First-principles data

triclinic InBrCl2 [P1] | DFT (LDA) (remark: doubtful: it includes the strain energy of another functional's geometry) | energy of mixing from InCl3 and InBr3 in the C2/m structure 1.810 meV/atom